Computed values

[r2SCAN+rVV10 on rescaled rev-vdW-DF2 geometries] F in place of one Ta atom 3.7 Å below the N-terminated ε-TaN(10-11) surface, F relaxes off the site (remark: the same calculation in rev-vdW-DF2 missed its lab check on pure metals; metastable, as a structure with a displaced host atom lies lower): incorporation energy of F in place of Ta (F supplied by gaseous HF minus ½ H2, displaced atom going to crystalline Ta) = 3.63 eV